scalar-relativistic r2SCAN predicts that the arsenic–molybdenum neutral-atom pair in isolation (lowest electronic state found, relative to the separate atoms) (remark: not checked against measurements) has an E_int at R = 0.3 Å of 8744.7 eV, an E_int at R = 0.35 Å of 5866.6 eV, an E_int at R = 0.4 Å of 4065.8 eV, an E_int at R = 0.45 Å of 2935.8 eV, an E_int at R = 0.5 Å of 2151.1 eV and an E_int at R = 0.6 Å of 1133.3 eV.

scalar-relativistic Hartree-Fock gives an isolated pair of neutral Si and P atoms (lowest electronic state found, relative to the separate atoms) (remark: not checked against measurements) an E_int at R = 0.125 Å of 10679.6 eV, an E_int at R = 0.15 Å of 7842.8 eV, an E_int at R = 0.2 Å of 4574.5 eV, an E_int at R = 0.25 Å of 2875.8 eV, an E_int at R = 0.3 Å of 1930.6 eV and an E_int at R = 0.35 Å of 1376.4 eV.

scalar-relativistic PBE0 gives the indium–tellurium neutral-atom pair in isolation (lowest electronic state found, relative to the separate atoms) (remark: not checked against measurements) an E_int at R = 0.35 Å of 9375.8 eV, an E_int at R = 0.4 Å of 6536.8 eV, an E_int at R = 0.45 Å of 4751.3 eV, an E_int at R = 0.5 Å of 3530.7 eV, an E_int at R = 0.6 Å of 2003.5 eV and an E_int at R = 0.7 Å of 1168.4 eV.

scalar-relativistic Hartree-Fock predicts that the zinc–zirconium neutral-atom pair in isolation (lowest electronic state found, relative to the separate atoms) (remark: not checked against measurements) has an E_int at R = 1.3 Å of 39.25 eV, an E_int at R = 1.4 Å of 27.21 eV, an E_int at R = 1.5 Å of 19.11 eV, an E_int at R = 1.6 Å of 13.62 eV, an E_int at R = 1.8 Å of 7.044 eV and an E_int at R = 2 Å of 3.586 eV.

scalar-relativistic r2SCAN predicts that an isolated pair of neutral K and Co atoms (lowest electronic state found, relative to the separate atoms) (remark: not checked against measurements; r2SCAN's free Co atom has a configuration that isn't the lowest in CCSD(T)) has an E_int at R = 2.4 Å of -1.018 eV.

scalar-relativistic PBE0 predicts that the cobalt–nickel neutral-atom pair in isolation (lowest electronic state found, relative to the separate atoms) (remark: not checked against measurements) has an E_int at R = 2 Å of -1.176 eV.

scalar-relativistic CCSD(T) gives the oxygen–gold neutral-atom pair in isolation (lowest electronic state found, relative to the separate atoms) (remark: not checked against measurements) an E_int at R = 1.1 Å of 35.77 eV, an E_int at R = 1.2 Å of 19.97 eV, an E_int at R = 1.3 Å of 10.30 eV, an E_int at R = 1.4 Å of 4.522 eV, an E_int at R = 1.5 Å of 1.206 eV and an E_int at R = 1.6 Å of -0.604 eV.

scalar-relativistic MP2 predicts that the aluminum–potassium neutral-atom pair in isolation (lowest electronic state found, relative to the separate atoms) (remark: not checked against measurements) has an E_int at R = 0.9 Å of 114.1 eV, an E_int at R = 1 Å of 80.27 eV, an E_int at R = 1.1 Å of 54.91 eV, an E_int at R = 1.2 Å of 37.41 eV, an E_int at R = 1.3 Å of 25.71 eV and an E_int at R = 1.4 Å of 17.97 eV.